First-principles data

Y2Ni12P7 (space group P-6, hexagonal), cell and coordinates from the r²SCAN meta-GGA by HSE06 + Boltzmann transport with a constant relaxation time (remark: the same calculation in r2SCAN missed its lab check on Hall coefficients for a constant mean free path; so anisotropic that a polycrystal's value can lie far from the mean) -> ordinary weak-field Hall coefficient at 295 K (negative if electron-like) (field along a) 2.83 ×10⁻¹⁰ m³/C, ordinary weak-field Hall coefficient at 295 K (negative if electron-like) (field along c) -10.7 ×10⁻¹⁰ m³/C, ordinary weak-field Hall coefficient at 295 K (negative if electron-like) (averaged over directions) -1.69 ×10⁻¹⁰ m³/C
BaNi2P2 (space group I4/mmm, tetragonal), cell and coordinates from the r²SCAN meta-GGA by PBEsol + Boltzmann transport with a constant relaxation time (remark: the same calculation in r2SCAN missed its lab check on Hall coefficients for a constant mean free path; a component's sign depends on the scattering that is assumed; so anisotropic that a polycrystal's value can lie far from the mean) -> ordinary weak-field Hall coefficient at 295 K (negative if electron-like) (field along a) -0.891 ×10⁻¹⁰ m³/C, ordinary weak-field Hall coefficient at 295 K (negative if electron-like) (field along c) -0.005 ×10⁻¹⁰ m³/C, ordinary weak-field Hall coefficient at 295 K (negative if electron-like) (averaged over directions) -0.596 ×10⁻¹⁰ m³/C
YCuP2 (space group P4/nmm, tetragonal), cell and coordinates from the r²SCAN meta-GGA by PBEsol + Boltzmann transport with a constant mean free path (remark: the same calculation in r2SCAN missed its lab check; the mean Hall coefficient's sign depends on the scattering that is assumed; so anisotropic that a polycrystal's value can lie far from the mean) -> ordinary weak-field Hall coefficient at 295 K (negative if electron-like) (field along a) 0.024 ×10⁻¹⁰ m³/C, ordinary weak-field Hall coefficient at 295 K (negative if electron-like) (field along c) 1.65 ×10⁻¹⁰ m³/C, ordinary weak-field Hall coefficient at 295 K (negative if electron-like) (averaged over directions) 0.565 ×10⁻¹⁰ m³/C
Sc3Cu4Si4 (space group Immm, orthorhombic), r2SCAN-relaxed structure, a < b < c by r2SCAN + Boltzmann transport with a constant relaxation time (remark: this method missed its lab check on Hall coefficients for a constant mean free path; a component's sign depends on the scattering that is assumed; so anisotropic that a polycrystal's value can lie far from the mean) -> ordinary weak-field Hall coefficient at 295 K (negative if electron-like) (field along a) 4.00 ×10⁻¹⁰ m³/C, ordinary weak-field Hall coefficient at 295 K (negative if electron-like) (field along b) -2.43 ×10⁻¹⁰ m³/C, ordinary weak-field Hall coefficient at 295 K (negative if electron-like) (field along c) 10.4 ×10⁻¹⁰ m³/C, ordinary weak-field Hall coefficient at 295 K (negative if electron-like) (averaged over directions) 3.98 ×10⁻¹⁰ m³/C
Nb5Sb4 (space group I4/m), r2SCAN structure by r2SCAN + Boltzmann transport with a constant mean free path (remark: this method missed its lab check) -> ordinary weak-field Hall coefficient at 295 K (negative if electron-like) (field along a) -2.03 ×10⁻¹⁰ m³/C, ordinary weak-field Hall coefficient at 295 K (negative if electron-like) (field along c) -12.5 ×10⁻¹⁰ m³/C, ordinary weak-field Hall coefficient at 295 K (negative if electron-like) (averaged over directions) -5.51 ×10⁻¹⁰ m³/C
indium monotelluride (space group Fm-3m, cubic) by PBEsol + Boltzmann transport with electron-phonon scattering (remark: the same calculation in r2SCAN missed its lab check on Hall coefficients for a constant mean free path; without dispersion, so weakly bound layers or chains may lie too far apart; the phonons aren't converged) -> ordinary weak-field Hall coefficient at 295 K (negative if electron-like) -3.28 ×10⁻¹⁰ m³/C, phonon-limited Hall mobility at 295 K 18 cm²/(V s)
hcp zinc (space group P63/mmc, hexagonal) by RPBE + Boltzmann transport with electron-phonon scattering (remark: the same calculation in r2SCAN missed its lab check on Hall coefficients for a constant mean free path) -> ordinary weak-field Hall coefficient at 295 K (negative if electron-like) (field along a) -0.040 ×10⁻¹⁰ m³/C, ordinary weak-field Hall coefficient at 295 K (negative if electron-like) (field along c) 1.31 ×10⁻¹⁰ m³/C, ordinary weak-field Hall coefficient at 295 K (negative if electron-like) (averaged over directions) 0.409 ×10⁻¹⁰ m³/C, phonon-limited Hall mobility at 295 K (from the means over directions) 5.1 cm²/(V s)
B19 AuCd (space group Pmma, orthorhombic), b is the shortest and c the longest lattice vector by PBEsol + Boltzmann transport with electron-phonon scattering (remark: the same calculation in r2SCAN missed its lab check on Hall coefficients for a constant mean free path) -> ordinary weak-field Hall coefficient at 295 K (negative if electron-like) (field along a) -0.108 ×10⁻¹⁰ m³/C, ordinary weak-field Hall coefficient at 295 K (negative if electron-like) (field along b) -0.287 ×10⁻¹⁰ m³/C, ordinary weak-field Hall coefficient at 295 K (negative if electron-like) (field along c) 0.064 ×10⁻¹⁰ m³/C, ordinary weak-field Hall coefficient at 295 K (negative if electron-like) (averaged over directions) -0.110 ×10⁻¹⁰ m³/C, phonon-limited Hall mobility at 295 K (from the means over directions) 1.8 cm²/(V s)
CaCuIn2 (space group Cmcm, orthorhombic), relaxed using the r2SCAN functional, a the shortest axis and b the longest by LAK + Boltzmann transport with a constant mean free path (remark: the same calculation in r2SCAN missed its lab check) -> ordinary weak-field Hall coefficient at 295 K (negative if electron-like) (field along a) -3.15 ×10⁻¹⁰ m³/C, ordinary weak-field Hall coefficient at 295 K (negative if electron-like) (field along b) 2.97 ×10⁻¹⁰ m³/C, ordinary weak-field Hall coefficient at 295 K (negative if electron-like) (field along c) 2.44 ×10⁻¹⁰ m³/C, ordinary weak-field Hall coefficient at 295 K (negative if electron-like) (averaged over directions) 0.753 ×10⁻¹⁰ m³/C
Y4Co3Ga16 (space group P4/mmm, tetragonal), cell and coordinates from the r²SCAN meta-GGA by LAK + Boltzmann transport with a constant relaxation time (remark: the same calculation in r2SCAN missed its lab check on Hall coefficients for a constant mean free path; so anisotropic that a polycrystal's value can lie far from the mean) -> ordinary weak-field Hall coefficient at 295 K (negative if electron-like) (field along a) -16.1 ×10⁻¹⁰ m³/C, ordinary weak-field Hall coefficient at 295 K (negative if electron-like) (field along c) 2.37 ×10⁻¹⁰ m³/C, ordinary weak-field Hall coefficient at 295 K (negative if electron-like) (averaged over directions) -9.92 ×10⁻¹⁰ m³/C
MoGe2 (space group Pnma), r2SCAN structure, axes b < a < c by r2SCAN + SOC + Boltzmann transport with a constant relaxation time (remark: the same calculation in r2SCAN missed its lab check on Hall coefficients for a constant mean free path; a component's sign depends on the scattering that is assumed) -> ordinary weak-field Hall coefficient at 295 K (negative if electron-like) (field along a) 5.20 ×10⁻¹⁰ m³/C, ordinary weak-field Hall coefficient at 295 K (negative if electron-like) (field along b) -77.7 ×10⁻¹⁰ m³/C, ordinary weak-field Hall coefficient at 295 K (negative if electron-like) (field along c) -59.6 ×10⁻¹⁰ m³/C, ordinary weak-field Hall coefficient at 295 K (negative if electron-like) (averaged over directions) -44.0 ×10⁻¹⁰ m³/C
HfCuGe2 (space group P4/nmm, tetragonal), cell and coordinates from the r²SCAN meta-GGA by PBEsol + Boltzmann transport with a constant mean free path (remark: the same calculation in r2SCAN missed its lab check) -> ordinary weak-field Hall coefficient at 295 K (negative if electron-like) (field along a) 6.07 ×10⁻¹⁰ m³/C, ordinary weak-field Hall coefficient at 295 K (negative if electron-like) (field along c) 2.07 ×10⁻¹⁰ m³/C, ordinary weak-field Hall coefficient at 295 K (negative if electron-like) (averaged over directions) 4.74 ×10⁻¹⁰ m³/C
Nb3B3C (space group Cmcm, orthorhombic), r²SCAN geometry, c < a < b setting by PBEsol + Boltzmann transport with a constant mean free path (remark: the same calculation in r2SCAN missed its lab check; so anisotropic that a polycrystal's value can lie far from the mean) -> ordinary weak-field Hall coefficient at 295 K (negative if electron-like) (field along a) -4.58 ×10⁻¹⁰ m³/C, ordinary weak-field Hall coefficient at 295 K (negative if electron-like) (field along b) -1.10 ×10⁻¹⁰ m³/C, ordinary weak-field Hall coefficient at 295 K (negative if electron-like) (field along c) -4.24 ×10⁻¹⁰ m³/C, ordinary weak-field Hall coefficient at 295 K (negative if electron-like) (averaged over directions) -3.31 ×10⁻¹⁰ m³/C
silver orthoborate (space group R32, rhombohedral), cell and coordinates from the r²SCAN meta-GGA by PBEsol + Boltzmann transport with a constant mean free path (remark: the same calculation in r2SCAN missed its lab check; the lattice has imaginary phonons at 295 K in one or more functionals; a component's sign depends on the scattering that is assumed) -> ordinary weak-field Hall coefficient at 295 K (negative if electron-like) (field along a) 12.3 ×10⁻¹⁰ m³/C, ordinary weak-field Hall coefficient at 295 K (negative if electron-like) (field along c) -44.1 ×10⁻¹⁰ m³/C, ordinary weak-field Hall coefficient at 295 K (negative if electron-like) (averaged over directions) -6.51 ×10⁻¹⁰ m³/C
L21 LuAu2In, cell and coordinates from the r²SCAN meta-GGA by r2SCAN + Boltzmann transport with a constant mean free path (remark: this method missed its lab check; the mean Hall coefficient's sign depends on the scattering that is assumed; the bands' parts of the mean Hall coefficient nearly cancel, so unequal scattering could change even its sign) -> ordinary weak-field Hall coefficient at 295 K (negative if electron-like) 0.958 ×10⁻¹⁰ m³/C
HfGa2 (space group I41/amd, tetragonal), cell and coordinates from the r²SCAN meta-GGA by r2SCAN + Boltzmann transport with a constant relaxation time (remark: this method missed its lab check on Hall coefficients for a constant mean free path; a component's sign depends on the scattering that is assumed) -> ordinary weak-field Hall coefficient at 295 K (negative if electron-like) (field along a) 1.52 ×10⁻¹⁰ m³/C, ordinary weak-field Hall coefficient at 295 K (negative if electron-like) (field along c) -0.095 ×10⁻¹⁰ m³/C, ordinary weak-field Hall coefficient at 295 K (negative if electron-like) (averaged over directions) 0.981 ×10⁻¹⁰ m³/C
Pt5AgP (space group P4/mmm, tetragonal), cell and coordinates from the r²SCAN meta-GGA by HSE06 + Boltzmann transport with a constant relaxation time (remark: the same calculation in r2SCAN missed its lab check on Hall coefficients for a constant mean free path; the lattice has imaginary phonons at 295 K in one or more functionals; the mean Hall coefficient's sign depends on the scattering that is assumed) -> ordinary weak-field Hall coefficient at 295 K (negative if electron-like) (field along a) -0.635 ×10⁻¹⁰ m³/C, ordinary weak-field Hall coefficient at 295 K (negative if electron-like) (field along c) -1.05 ×10⁻¹⁰ m³/C, ordinary weak-field Hall coefficient at 295 K (negative if electron-like) (averaged over directions) -0.775 ×10⁻¹⁰ m³/C
SrAl2Si2 (space group P-3m1, trigonal), cell and coordinates from the r²SCAN meta-GGA by HSE06 + Boltzmann transport with a constant mean free path (remark: the same calculation in r2SCAN missed its lab check; its Fermi surface is small, so slight doping could change this greatly; the mean Hall coefficient's sign depends on the scattering that is assumed; so anisotropic that a polycrystal's value can lie far from the mean) -> ordinary weak-field Hall coefficient at 295 K (negative if electron-like) (field along a) -97.0 ×10⁻¹⁰ m³/C, ordinary weak-field Hall coefficient at 295 K (negative if electron-like) (field along c) -71.5 ×10⁻¹⁰ m³/C, ordinary weak-field Hall coefficient at 295 K (negative if electron-like) (averaged over directions) -88.5 ×10⁻¹⁰ m³/C
RbTe6 (space group C2/c, monoclinic), geometry optimized at the r²SCAN level, axis convention b < a < c by PBEsol + Boltzmann transport with a constant relaxation time (remark: the same calculation in r2SCAN missed its lab check on Hall coefficients for a constant mean free path; without dispersion, so weakly bound layers or chains may lie too far apart; so anisotropic that a polycrystal's value can lie far from the mean; numerically unsure, as it hardly conducts in one direction) -> ordinary weak-field Hall coefficient at 295 K (negative if electron-like) (averaged over directions) 70.6 ×10⁻¹⁰ m³/C
Ir2ZnB2 (space group I4/mmm, tetragonal), cell and coordinates from the r²SCAN meta-GGA by LAK + Boltzmann transport with a constant relaxation time (remark: the same calculation in r2SCAN missed its lab check on Hall coefficients for a constant mean free path; so anisotropic that a polycrystal's value can lie far from the mean) -> ordinary weak-field Hall coefficient at 295 K (negative if electron-like) (field along a) 40.0 ×10⁻¹⁰ m³/C, ordinary weak-field Hall coefficient at 295 K (negative if electron-like) (field along c) -2.29 ×10⁻¹⁰ m³/C, ordinary weak-field Hall coefficient at 295 K (negative if electron-like) (averaged over directions) 25.9 ×10⁻¹⁰ m³/C
TaCr2 (space group Fd-3m, cubic) by r2SCAN + Boltzmann transport with electron-phonon scattering (remark: this method missed its lab check on Hall coefficients for a constant mean free path) -> ordinary weak-field Hall coefficient at 295 K (negative if electron-like) 2.85 ×10⁻¹⁰ m³/C, phonon-limited Hall mobility at 295 K 7.8 cm²/(V s)
Ti3O (space group P312, trigonal), cell and coordinates from the r²SCAN meta-GGA by r2SCAN + Boltzmann transport with a constant mean free path (remark: this method missed its lab check; a component's sign depends on the scattering that is assumed; the bands' parts of the mean Hall coefficient nearly cancel, so unequal scattering could change even its sign) -> ordinary weak-field Hall coefficient at 295 K (negative if electron-like) (field along a) -4.34 ×10⁻¹⁰ m³/C, ordinary weak-field Hall coefficient at 295 K (negative if electron-like) (field along c) -0.911 ×10⁻¹⁰ m³/C, ordinary weak-field Hall coefficient at 295 K (negative if electron-like) (averaged over directions) -3.20 ×10⁻¹⁰ m³/C
SrPd3O4 (space group Pm-3n, cubic), cell and coordinates from the r²SCAN meta-GGA by r2SCAN + Boltzmann transport with a constant relaxation time (remark: this method missed its lab check on Hall coefficients for a constant mean free path; it has a gap, or nearly one, in some functional, so may be no metal) -> ordinary weak-field Hall coefficient at 295 K (negative if electron-like) 28.0 ×10⁻¹⁰ m³/C
Nb3Ru5B2 (space group P4/mbm), r2SCAN structure by r2SCAN + SOC + Boltzmann transport with a constant mean free path (remark: the same calculation in r2SCAN missed its lab check; so anisotropic that a polycrystal's value can lie far from the mean) -> ordinary weak-field Hall coefficient at 295 K (negative if electron-like) (field along a) 5.92 ×10⁻¹⁰ m³/C, ordinary weak-field Hall coefficient at 295 K (negative if electron-like) (field along c) 74.0 ×10⁻¹⁰ m³/C, ordinary weak-field Hall coefficient at 295 K (negative if electron-like) (averaged over directions) 28.6 ×10⁻¹⁰ m³/C